We ran r²SCAN on an H atom (neighbours Ga at 1.68 Å (which has 4 O), In at 1.92 Å (5 O); nearest O at 2.38 and 2.49 Å; H at 2.04 Å) at an O vacancy holding two H (charge 0; as two H on metals; the missing O was bonded to 1 In and 2 Ga; nearest metals Ga at 2.0 Å, Ga at 2.2 Å, In at 2.3 Å, Ga at 2.8 Å and Ga at 3.5 Å) in amorphous In-Ga mixed oxide with a molar In-to-Ga ratio of 1:2 (remark: such values missed their lab check, which had only other elements; a learned potential made the glass) and found that its ²H NMR quadrupolar coupling parameter C_Q is 0.071 MHz and its quadrupole asymmetry parameter η is 0.20.
We ran HSE06 on r²SCAN geometries on an H atom (neighbours Ga at 1.61 Å (which has 4 O), Ga at 2.03 Å (3 O); nearest O at 2.47 and 2.53 Å; H at 2.19 Å) at an O vacancy holding two H (charge 0; as two H on metals; the missing O was bonded to 2 Ga and 1 Zn; nearest metals Ga at 1.8 Å, Ga at 1.9 Å, Zn at 2.4 Å, Zn at 2.6 Å and Ga at 3.4 Å) in amorphous Ga-Zn oxide (Ga:Zn = 1:1) (remark: such values missed their lab check, which had only other elements; a learned potential made the glass; includes a lasting rearrangement of the glass) and found that its ²H NMR quadrupolar coupling parameter C_Q is 0.082 MHz and its quadrupole asymmetry parameter η is 0.14.
We ran LAK on r²SCAN geometries on an H atom (of a hydroxyl; nearest O at 1.002 and 1.64 Å; its O has Zn at 2.08 Å (which has 4 O), In at 2.25 Å (5 O), In at 2.39 Å (6 O)) at interstitial H (charge -1; as a hydroxyl; nearest metals In at 2.6 Å, Zn at 2.6 Å, In at 2.6 Å, In at 2.9 Å and Zn at 2.9 Å) in amorphous In-Zn mixed oxide with a molar In-to-Zn ratio of 1:1 (remark: such values missed their lab check, which had only other elements; a learned potential made the glass; metals trap two of the electrons, and in HSE06 such forms are almost never as stable as charge +1; includes a lasting rearrangement of the glass) and found that its ²H NMR quadrupolar coupling parameter C_Q is 0.184 MHz and its quadrupole asymmetry parameter η is 0.03.
When an H atom (neighbours Ga at 1.67 Å (which has 4 O), In at 2.03 Å (4 O); nearest O at 2.35 and 2.36 Å) at an O vacancy with one H 2.1 Å away (charge -1; as H on metal; the missing O was bonded to 1 In and 2 Ga; the metals nearest to the vacant site are Ga at 1.4 Å, In at 1.7 Å, Ga at 2.5 Å, Ga at 3.4 Å and Ga at 3.4 Å) in amorphous In-Ga mixed oxide with a molar In-to-Ga ratio of 1:1 is calculated with r²SCAN (remark: such values missed their lab check, which had only other elements; a learned potential made the glass; the structure isn't a minimum in HSE06; metals trap two of the electrons, and in HSE06 such forms are almost never as stable as charge +1), the ²H NMR quadrupolar coupling parameter C_Q is 0.044 MHz and the quadrupole asymmetry parameter η is 0.73.
When an H atom (of a hydroxyl; nearest O at 0.966 and 2.50 Å; its O has Zn at 2.05 Å (which has 5 O), In at 2.17 Å (6 O), Zn at 2.38 Å (5 O)) at interstitial H (charge -1; as a hydroxyl; nearest metals Zn at 2.5 Å, In at 2.8 Å, Zn at 2.9 Å, Zn at 3.1 Å and In at 3.1 Å) in amorphous In-Zn oxide (In:Zn = 1:2) is calculated with LAK on r²SCAN geometries (remark: such values missed their lab check, which had only other elements; a learned potential made the glass; it may ionize in a larger cell; metals trap two of the electrons, and in HSE06 such forms are almost never as stable as charge +1), the ²H NMR quadrupolar coupling parameter C_Q is 0.303 MHz and the quadrupole asymmetry parameter η is 0.02.
We ran LAK on r²SCAN geometries on an H atom (of a hydroxyl; nearest O at 0.971 and 2.36 Å; its O has Ga at 1.91 Å (which has 4 O), Zn at 2.08 Å (4 O), Zn at 2.18 Å (5 O)) at interstitial H (charge -1; as a hydroxyl; nearest metals Ga at 2.4 Å, Zn at 2.6 Å, Zn at 2.7 Å, Zn at 2.8 Å and Zn at 2.8 Å) in amorphous Ga-Zn mixed oxide with a molar Ga-to-Zn ratio of 1:5 (remark: such values missed their lab check, which had only other elements; a learned potential made the glass; metals trap two of the electrons, and in HSE06 such forms are almost never as stable as charge +1; includes a lasting rearrangement of the glass) and found that its ²H NMR quadrupolar coupling parameter C_Q is 0.283 MHz and its quadrupole asymmetry parameter η is 0.07.
When an H atom (of a hydroxyl; nearest O at 0.989 and 1.75 Å; its O has Zn at 2.02 Å (which has 4 O), In at 2.22 Å (6 O), In at 2.28 Å (6 O)) at interstitial H (charge -1; as a hydroxyl; nearest metals Zn at 2.3 Å, Ga at 2.6 Å, In at 2.7 Å, In at 2.7 Å and In at 2.8 Å) in a-In–Ga–Zn–O with cation ratio In:Ga:Zn = 1:2:1 is calculated with HSE06 on r²SCAN geometries (remark: such values missed their lab check, which had only other elements; a learned potential made the glass; metals trap two of the electrons, and in HSE06 such forms are almost never as stable as charge +1; includes a lasting rearrangement of the glass), the ²H NMR quadrupolar coupling parameter C_Q is 0.220 MHz and the quadrupole asymmetry parameter η is 0.06.
When an H atom (neighbours Ga at 1.59 Å (which has 4 O); nearest O at 2.52 and 2.62 Å) at an O vacancy holding one H (charge +1; as H on metal; the missing O was bonded to 1 In and 2 Ga; nearest metals Ga at 2.0 Å, In at 2.1 Å, Ga at 2.2 Å, Ga at 3.1 Å and In at 3.6 Å) in amorphous In-Ga-Zn oxide (In:Ga:Zn = 1:4:1) is calculated with HSE06 on r²SCAN geometries (remark: such values missed their lab check, which had only other elements; a learned potential made the glass), the ²H NMR quadrupolar coupling parameter C_Q is 0.072 MHz and the quadrupole asymmetry parameter η is 0.08.
We ran LAK on r²SCAN geometries on an H atom (neighbours Ga at 1.63 Å (which has 4 O); nearest O at 2.56 and 2.61 Å) at interstitial H (charge -1; as H on metal; nearest metals Ga at 1.6 Å, In at 2.9 Å, In at 3.1 Å, Zn at 3.2 Å and In at 3.3 Å) in a-In–Ga–Zn–O with cation ratio In:Ga:Zn = 10:1:1 (remark: such values missed their lab check, which had only other elements; a learned potential made the glass; the structure isn't a minimum in HSE06; usually not the lowest form at this charge) and found that its ²H NMR quadrupolar coupling parameter C_Q is 0.061 MHz and its quadrupole asymmetry parameter η is 0.04.
We ran r²SCAN on an H atom (of a hydroxyl; nearest O at 0.996 and 1.71 Å; its O has Zn at 1.98 Å (which has 3 O), Zn at 2.01 Å (5 O), Zn at 2.08 Å (4 O)) at interstitial H (charge -1; as a hydroxyl; nearest metals Zn at 2.4 Å, Zn at 2.4 Å, Zn at 2.4 Å, Zn at 2.6 Å and Zn at 2.7 Å) in amorphous In-Zn mixed oxide with a molar In-to-Zn ratio of 1:5 (remark: such values missed their lab check, which had only other elements; a learned potential made the glass; metals trap two of the electrons, and in HSE06 such forms are almost never as stable as charge +1; includes a lasting rearrangement of the glass) and found that its ²H NMR quadrupolar coupling parameter C_Q is 0.197 MHz and its quadrupole asymmetry parameter η is 0.02.
When an H atom (of a hydroxyl; nearest O at 0.969 and 2.55 Å; its O has Zn at 2.17 Å (which has 5 O), In at 2.19 Å (5 O), In at 2.34 Å (6 O)) at interstitial H (charge +1; as a hydroxyl; nearest metals Zn at 2.5 Å, In at 2.6 Å, In at 2.6 Å, In at 3.0 Å and Zn at 3.2 Å) in amorphous In-Zn mixed oxide with a molar In-to-Zn ratio of 5:1 is calculated with LAK on r²SCAN geometries (remark: such values missed their lab check, which had only other elements; a learned potential made the glass), the ²H NMR quadrupolar coupling parameter C_Q is 0.299 MHz and the quadrupole asymmetry parameter η is 0.04.
We ran r²SCAN on an H atom (of a hydroxyl; nearest O at 1.017 and 1.59 Å; its O has Zn at 2.02 Å (which has 4 O), In at 2.19 Å (6 O), In at 2.25 Å (6 O)) at interstitial H (charge +1; as a hydroxyl; nearest metals Ga at 2.5 Å, In at 2.6 Å, Zn at 2.7 Å, In at 2.8 Å and Ga at 2.8 Å) in a-In–Ga–Zn–O with cation ratio In:Ga:Zn = 2:3:1 (remark: such values missed their lab check, which had only other elements; a learned potential made the glass) and found that its ²H NMR quadrupolar coupling parameter C_Q is 0.156 MHz and its quadrupole asymmetry parameter η is 0.06.
We ran LAK on r²SCAN geometries on an H atom (of a hydroxyl; nearest O at 1.014 and 1.52 Å; its O has Ga at 1.86 Å (which has 5 O), Ga at 1.96 Å (6 O)) at an O vacancy holding two H (charge +2; as one H on metal and a hydroxyl; the missing O was bonded to 1 In and 2 Ga; nearest metals Ga at 1.8 Å, Ga at 2.0 Å, In at 2.6 Å, In at 3.3 Å and In at 3.3 Å) in amorphous In-Ga oxide (In:Ga = 2:1) (remark: such values missed their lab check, which had only other elements; a learned potential made the glass; includes a lasting rearrangement of the glass) and found that its ²H NMR quadrupolar coupling parameter C_Q is 0.152 MHz and its quadrupole asymmetry parameter η is 0.18.
We ran r²SCAN on an H atom (neighbours Ga at 1.62 Å (which has 4 O), In at 2.19 Å (5 O); nearest O at 2.51 and 2.52 Å) at an O vacancy holding one H (charge -1; as H on metal; the missing O was bonded to 2 In and 1 Ga; nearest metals Ga at 1.9 Å, In at 2.3 Å, In at 2.3 Å, In at 3.3 Å and In at 3.5 Å) in a-In–Ga–Zn–O with cation ratio In:Ga:Zn = 3:2:1 (remark: such values missed their lab check, which had only other elements; a learned potential made the glass; it may ionize in a larger cell; metals trap two of the electrons, and in HSE06 such forms are almost never as stable as charge +1) and found that its ²H NMR quadrupolar coupling parameter C_Q is 0.054 MHz and its quadrupole asymmetry parameter η is 0.57.
When an H atom (of a hydroxyl; nearest O at 0.972 and 2.16 Å; its O has Ga at 1.90 Å (which has 4 O), In at 2.27 Å (6 O), In at 2.35 Å (6 O)) at interstitial H (charge +1; as a hydroxyl; nearest metals Ga at 2.3 Å, In at 2.6 Å, Ga at 2.7 Å, In at 2.9 Å and In at 2.9 Å) in amorphous In-Ga mixed oxide with a molar In-to-Ga ratio of 1:5 is calculated with LAK on r²SCAN geometries (remark: such values missed their lab check, which had only other elements; a learned potential made the glass), the ²H NMR quadrupolar coupling parameter C_Q is 0.275 MHz and the quadrupole asymmetry parameter η is 0.08.
When an H atom (of a hydroxyl; nearest O at 0.983 and 2.09 Å; its O has Ga at 1.94 Å (which has 4 O), Zn at 2.04 Å (4 O), Zn at 2.10 Å (4 O)) at interstitial H (charge -1; as a hydroxyl; nearest metals Ga at 2.3 Å, Zn at 2.4 Å, Zn at 2.6 Å, Zn at 2.7 Å and Zn at 3.0 Å) in amorphous Ga-Zn mixed oxide with a molar Ga-to-Zn ratio of 1:2 is calculated with HSE06 on r²SCAN geometries (remark: such values missed their lab check, which had only other elements; a learned potential made the glass; metals trap two of the electrons, and in HSE06 such forms are almost never as stable as charge +1; includes a lasting rearrangement of the glass), the ²H NMR quadrupolar coupling parameter C_Q is 0.249 MHz and the quadrupole asymmetry parameter η is 0.02.